Q: What does r²SCAN give for PbTcO₃ [Imma, orthorhombic]?
A: The magnetic moment per atom is 0.00 μB per atom.

Q: What does r2SCAN, of the electrons alone, at long wavelengths give for Ra₃BaO₄ [P6̄m2, hexagonal]?
A: The refractive index is 2.030 and the linear birefringence is 0.018.

Task: estimate the r2SCAN+rVV10 result for ThSe2 [Fm-3m].
Answer: formation energy per atom -2.00 eV/atom

Q: What does r²SCAN give for BaFeBe₂H₈ [R3̄m, rhombohedral]?
A: The D_calc is 2.41 g/cm^3 and the cohesion energy is 2.88 eV/atom.

Q: What does GGA-PBE give for Ta6Ni7Ga6 [P-4m2]?
A: The volume is 15.3 Å^3/atom.

Task: estimate the a learned potential, on a structure that the potential relaxed and DFT didn't result for Li2CoO3 [I4122].
Answer: MLIP-relaxed volume (no DFT relaxation) 10.54 Å^3/atom, MLFF formation energy E_form of the MLFF-optimised structure without DFT re-optimisation -1.527 eV/atom and ΔE_MLIP vs. competing phases (MLIP-relaxed, not DFT-relaxed) 217 meV atom⁻¹

Task: estimate the r2SCAN+U+rVV10 result for Tl₃MnBr₅ [C2/c, monoclinic].
Answer: magnetic moment per atom 0.00 μB per atom

Task: estimate the r²SCAN result for YB₉ [P3̄m1, trigonal] (nonmagnetic calculation).
Answer: D_calc 3.55 g/cm^3, cohesion energy 6.21 eV/atom and density of states at the Fermi energy 0.141 per eV per atom

Q: What does HSE06 give for CsBaBi [F-43m]?
A: The calculated lowest direct bandgap is 1.59 eV.

Task: estimate the r²SCAN result for Sr₂MnSiF₂ [P6₃/mmc, hexagonal].
Answer: D_calc 3.92 g/cm^3 and cohesion energy 4.41 eV/atom

Experimentally, CsSnI2Br (phase not stated) has an optical gap of 1.37 eV (Tauc plot).
Q: What does HSE06 give for CsSnI2Br [Pnma]?
A: The calculated band gap E_g is 1.06 eV.

Task: estimate the GGA-PBE result for B2 HoRh (remark: 4f moments left out).
Answer: magnetic moment per atom 0.00 μB per atom